We ran RPBE ΔSCF on r2SCAN+rVV10 geometries on a surface Ti atom (bonded to 8 Si, and to O of the adsorbate; level with the adsorbate-free surface's top heavy atom) beside intact adsorbed iPrOH on pristine (001) facet of C54-type TiSi₂ (coverage 0.64 per nm²) (remark: its lab check passed, but had no case like this; the thin slab distorts; the surface is metastable, as it has a lower form) and found that its Ti 2p3/2 BE shift from the substrate signal is 0.67 eV.
We ran PBEsol ΔSCF on r2SCAN+rVV10 geometries on a surface Ti atom (bonded to 5 N, and to O of the adsorbate; 0.1 Å below the adsorbate-free surface's top heavy atom) beside intact adsorbed H2O on bare TiN(100) (coverage 0.86 per nm²) (remark: its lab check passed, but had no case like this) and found that its Ti 2p3/2 BE shift from the substrate signal is 0.11 eV.
We ran r2SCAN ΔSCF on r2SCAN+rVV10 geometries on a Ti atom (in I2Ti; bonded to 2 I, and to 4 Ir of the surface) of reacted TiI4 (split into I2Ti (on Ir) and 2 × I (on Ir)) on bare Ir(111) (coverage 0.98 per nm²) (remark: not checked against measurements; other products may be lower; less sure for a transition metal in a compound) and found that its core-level Ti 2p3/2 binding-energy shift (relative to Ti bonded to 4 I in gaseous titanium tetraiodide, after adding the adsorbate-free surface's work function) is -3.16 eV, its initial-state part of the Ti 2p3/2 shift (relative to Ti bonded to 4 I in gaseous titanium tetraiodide, after adding the adsorbate-free surface's work function) is -0.76 eV and its final-state (screening) part of the Ti 2p3/2 shift (relative to Ti bonded to 4 I in gaseous titanium tetraiodide, after adding the adsorbate-free surface's work function) is -2.40 eV.
When a surface Ti atom (bonded to 4 O, and to F of the adsorbate; 0.8 Å below the adsorbate-free surface's top heavy atom) beside reacted MoF6 (split into F5Mo (on O and Ti) and F (on Ti)) on clean anatase-TiO₂(101) slab (coverage 0.86 per nm²) is calculated with HSE06 ΔSCF on r2SCAN+rVV10 geometries (remark: its lab check passed, but had no case like this; other products may be lower; less sure, as electrons probably drifted into a level that the hole pulls down; less sure for a transition metal in a compound), the Ti 2p3/2 BE shift from the substrate signal is 0.13 eV.
We ran r2SCAN ΔSCF on r2SCAN+rVV10 geometries on a Ti atom (bonded to 4 Br, and to 2 O of the surface) of intact adsorbed TiBr4 on amorphous Al2O3 with 7.2 OH per nm² (coverage 0.90 per nm²) (remark: not checked against measurements; one small patch, and a learned potential made the glass; the surface is metastable, as it has a lower form; partly dissociated, with a bond stretched by over 18%; a bond of the surface opens; less sure, as electrons probably drifted into a level that the hole pulls down; less sure for a transition metal in a compound) and found that its titanium 2p3/2 core-electron binding energy shift (ΔCEBE) from Ti bonded to 4 Br in gaseous TiBr₄ is -1.51 eV and its final-state effect on the Ti 2p3/2 core-electron binding energy shift from Ti bonded to 4 Br in gaseous TiBr₄ is -1.05 eV.
When a Ti atom (in Cl2Ti; bonded to 2 Cl, and to 4 Mo of the surface) of reacted TiCl4 (split into Cl2Ti (on Mo) and 2 × Cl (on Mo)) on adsorbate-free Mo(110) (coverage 0.89 per nm²) is calculated with RPBE ΔSCF on r2SCAN+rVV10 geometries (remark: not checked against measurements; other products may be lower; less sure for a transition metal in a compound), the shift in Ti 2p3/2 core ionisation energy (binding energy plus adsorbate-free surface work function) relative to titanium attached to 4 Cl in TiCl₄ gas is -6.00 eV.
We ran HSE06 ΔSCF on r2SCAN+rVV10 geometries on a Ti atom (bonded to 2 Cl and 10 C) of gaseous dichlorobis(cyclopentadienyl)titanium (TiCp2Cl2) (isolated molecule) (remark: less sure for a transition metal in a compound) and found that its titanium 2p3/2 core-electron binding energy shift (ΔCEBE) from Ti bonded to 4 Cl in gaseous TiCl₄ is -2.77 eV.
We ran r2SCAN ΔSCF on r2SCAN+rVV10 geometries on a Ti atom (bonded to 4 I, and to O of the surface) of intact adsorbed TiI4 on α-cristobalite SiO2(101) with 4.9 single silanols per nm² (coverage 0.61 per nm²) (remark: not checked against measurements; less sure for a transition metal in a compound) and found that its core-level Ti 2p3/2 binding-energy shift (relative to Ti bonded to 4 I in gaseous titanium tetraiodide) is -0.49 eV, its initial-state part of the Ti 2p3/2 shift (relative to Ti bonded to 4 I in gaseous titanium tetraiodide) is 0.16 eV and its final-state (screening) part of the Ti 2p3/2 shift (relative to Ti bonded to 4 I in gaseous titanium tetraiodide) is -0.65 eV.